Calculated properties

r²SCAN gives a Ga dangling bond (backed by three N) near the interface of SiO2 on the polar faces of GaN (0.7 Å into the GaN from interface 1, the Ga face, (0001), of GaN against SiO2, total charge 0, reaction: among the atoms of Ga-Cl + H2O, a step that breaks Ga-O, Ga-O and Ga-Cl and forms Ga-Cl, Ga-O and Ga-O) (remark: one path at one site in one model; not checked against measurements) an energy of the final state relative to the initial state of -0.37 eV. HSE06+D3(BJ) gives an O vacancy near the interface of amorphous HfO2 on monolayer MoS2 (6.1 Å into the amorphous HfO2 from interface 1, total charge +2, reaction: H in the O vacancy + H on a nearby anion → the vacancy + H2) (remark: one path at one site in one model; the reactants have a lower arrangement; the products have a lower arrangement; not checked against measurements) an energy of the final state relative to the initial state of 0.31 eV. HSE06 gives near-interface N vacancy in Al2SiO5/GaN(0001) (0.8 Å into the GaN from interface 2, the N face, (000-1), of GaN against Al2SiO5, total charge +1, reaction: among the atoms of the N vacancy + H2, a step that breaks Ga-H and Si-H and forms Ga-H and Si-H) (remark: one path at one site in one model; not checked against measurements) an energy of the final state relative to the initial state of 0.00 eV. HISS gives dangling bond on a germanium atom with two Ge and one O nearest neighbors, in the vicinity of the HfO2/Ge(001) interface (0.4 Å into the Ge from interface 2, the lower (001) face of Ge against HfO2, total charge 0, reaction: Ge-H + H2O → Ge-OH + H2) (remark: one path at one site in one model; an end point may not be fully relaxed; may include a change elsewhere in the stack; the path dips below its start; not checked against measurements) an energy of the final state relative to the initial state of 0.00 eV. HISS predicts that a Ge dangling bond (backed by two Si and one Ge) near the interface of SiO2 on relaxed Si0.5Ge0.5(001) (0.5 Å into the Si0.5Ge0.5 from interface 2, total charge 0, reaction: Ge• + HCl → Ge-Cl + H) (remark: one path at one site in one model; the released atom ends up bonded, not free; not checked against measurements) has an energy of the final state relative to the initial state of -0.62 eV. r2SCAN+rVV10 predicts that a Si DB backed by three C atoms near the 4H-SiC(0001)/Al2O3 interface (0.8 Å into the 4H-SiC from interface 1, the Si face, (0001), of 4H-SiC against Al2O3, total charge 0, reaction: Si• + NH3 → Si-NH2 + H) (remark: one path at one site in one model; an end point may not be fully relaxed; the path dips below its start; not checked against measurements) has an energy of the final state relative to the initial state of -0.62 eV. HSE06 gives an O vacancy near the interface of SiO2 deposited on the polar faces of Al0.25Ga0.75N (5.9 Å into the amorphous SiO2 from interface 1, the metal face, (0001), of Al0.25Ga0.75N against SiO2, total charge +1, reaction: among the atoms of Si-H-Si, a step that breaks O-Si and Si-H and forms Ga-O and O-H) (remark: one path at one site in one model; may include a change elsewhere in the stack; not checked against measurements) an energy of the final state relative to the initial state of 3.19 eV. r²SCAN gives a threefold-coordinated As atom (two Ga neighbors, one Al neighbor, one dangling bond) near the Al2O3/As-terminated GaAs(001) interface (1.0 Å into the GaAs from interface 2, the lower As-terminated (001) face of GaAs against Al2O3, total charge -1, reaction: As-H + H in a bond of the channel → bare As + H2) (remark: one path at one site in one model; the bonds that change differ from those named; not checked against measurements) an energy of the final state relative to the initial state of -0.09 eV. HISS predicts that an O vacancy near the interface of orthorhombic Hf0.5Zr0.5O2(100) on amorphous SiO2 (0.6 Å into the amorphous SiO2 from interface 1, total charge +2, reaction: H in the O vacancy + H on a nearby anion → the vacancy + H2) (remark: one path at one site in one model; the products have a lower arrangement; not checked against measurements) has an energy of the final state relative to the initial state of 1.79 eV. r2SCAN+rVV10 gives a regular Si-O bond near the interface of HfSiO4 on Si(001) (0.1 Å into the Si from interface 1, the upper (001) face of Si against HfSiO4, total charge 0, reaction: among the atoms of Si-O + H2O, a step that breaks O-H and forms Si-O and O-H) (remark: one path at one site in one model; not checked against measurements) an energy of the final state relative to the initial state of 1.24 eV. HSE06 predicts that an N dangling bond (backed by three Si) near the interface of Si3N4 on Si(111) (5.2 Å into the amorphous Si3N4 from interface 1, total charge 0, reaction: N-H + H′2 → N-H′ + HH′) (remark: one path at one site in one model; not checked against measurements) has an energy of the final state relative to the initial state of 0.00 eV. HSE06 gives a Si dangling bond (backed by three Si) near the interface of Al2O3 on Si(001) (0.9 Å into the Si from interface 1, the upper (001) face of Si against Al2O3, total charge 0, reaction: Si-H + NH3 → Si-NH2 + H2) (remark: one path at one site in one model; an end point may not be fully relaxed; the path dips below its start; not checked against measurements) an energy of the final state relative to the initial state of -0.62 eV. HISS gives an O vacancy near the interface of orthorhombic HfO2(100) on amorphous SiO2 (5.0 Å into the amorphous SiO2 from interface 1, total charge 0, reaction: Si-Si + H2O → Si-OH + H-Si) (remark: one path at one site in one model; may include a change elsewhere in the stack; the products have a lower arrangement; the start differs between HSE06 and r2SCAN; not checked against measurements) an energy of the final state relative to the initial state of -1.09 eV. HISS predicts that vacant O site near the boundary between non-crystalline ZrO2 and non-crystalline Al2O3 (0.6 Å into the amorphous ZrO2 from interface 1, total charge 0, reaction: the O vacancy + H2 → 2 H on its cations) (remark: one path at one site in one model; the H2 is bound to the site; an end point may not be fully relaxed; the start is hardly a minimum; not checked against measurements) has an energy of the final state relative to the initial state of -1.29 eV. HISS predicts that an interfacial Ge dangling bond (Si₂Ge back-bonds) at SiO2 on unstrained Si0.75Ge0.25(001) (1.4 Å into the Si0.75Ge0.25 from interface 1, total charge 0, reaction: Ge• + H2O → Ge-OH + H) (remark: one path at one site in one model; the bonds that change differ from those named; the released atom ends up bonded, not free; the products have a lower arrangement; not checked against measurements) has an energy of the final state relative to the initial state of 0.82 eV.